bare β-Ga2O3(010), reaction TiCl4 → TiCl3* + Cl* (dissociative adsorption), 1.37 nm² cell
functional: r2SCAN+rVV10
remark: other bonds change too; the saddle covers only a later part of the step
TS distance between the Ti and O atoms that become bonded: 1.89 angstrom
TS distance between the Cl and Ga atoms that become bonded: 2.18 angstrom
TS bond length of the Ti–Cl bond that is cleaved: 3.04 angstrom
minimum possible magnitude of the imaginary frequency at the saddle point: 64 1/cm